Calculated properties

monoclinic HfO2(001) after amination, with bridge-bonded NH2 at 3.8 nm⁻² and bridge-bonded OH at 3.8 nm⁻², surface Hf atom (bonded to 5 O and N, and to P of the adsorbate; 1.3 Å below the adsorbate-free surface's top heavy atom) beside intact adsorbed PH3, θ = 0.95 nm⁻² by r²SCAN ΔSCF on r²SCAN+rVV10 geometries (remark: its lab check passed, but had no case like this; the surface is metastable, as it has a lower form; its calibration, in a metal, may not carry over; less sure for a transition metal in a compound) => core-level Hf 4f7/2 binding energy (from the vacuum level of the adsorbate-free surface, calibrated to one measured line) 20.57 eV